DFT results

Crystal  System  Method  Remark  Result
low-cristobalite SiO2(101) with 4.9 single silanol groups per square nanometre  reaction O-SiH(NMe2)2* + H → O-SiH(NMe2)(NMeCH2)* + H2 (hydrogen abstraction by a radical; following O-H* + SiH(NMe2)3 → O-SiH(NMe2)2* + HNMe2; the grafted Si is bonded to one O of the surface), 1.63 nm² cell  ωB97M-V//r²SCAN+rVV10 with a CCSD(T) cluster correction  not checked against measurements  pre-reaction adsorption energy, negative when bound 0.07 eV; reaction energy with both reactants and products at infinite separation -0.34 eV; product-complex energy relative to the separated reactants (products adsorbed, not yet desorbed) -0.38 eV; energy of desorption of the gaseous product 0.04 eV
(001)-oriented SnF4 surface  ligand transfer F* + SiCl2(CH3)2 → Cl* + SiFCl(CH3)2, which hands Cl to a top Sn atom (originally bonded to 6 F), 1.65 nm² cell  rev-vdW-DF2//r²SCAN+rVV10  not checked against measurements  binding energy of the reactant on the surface before reaction (negative if bound) -0.54 eV; energy of the separated products relative to the separated reactants -0.76 eV; final-state energy before desorption, relative to the separated reactants -1.11 eV; ΔE_des of the gaseous product 0.36 eV
otherwise H-terminated Si(001)-(2×1)  reaction Ga(CH3)3(g) → Ga(CH3)2* + CH3* (dissociative adsorption; Ga(CH3)2 goes to the Ge atom and CH3 to the Si atom) at neighbouring atoms of two dimers in one row (bare Si and bare Ge), 2.36 nm² cell  rev-vdW-DF2//r²SCAN+rVV10  not checked against measurements  pre-reaction adsorption energy, negative when bound -0.88 eV; reaction energy relative to the separated reactants -2.78 eV
monoclinic HfO2(-111) ALD starting surface with 2.3 terminal hydroxyls and 2.3 bridging hydroxyls (OH) per nm²  reaction O-Hf(NEt2)3* + H2O → O-Hf(NEt2)2(OH)* + HNEt2 (co-reactant's ligand exchange; following O-H* + Hf(NEt2)4 → O-Hf(NEt2)3* + HNEt2; the grafted Hf is bonded to two O of the surface), 1.31 nm² cell  RPBE//r²SCAN+rVV10  not checked against measurements  pre-reaction adsorption energy, negative when bound -0.50 eV; reaction energy with both reactants and products at infinite separation -2.44 eV; product-complex energy relative to the separated reactants (products adsorbed, not yet desorbed) -0.08 eV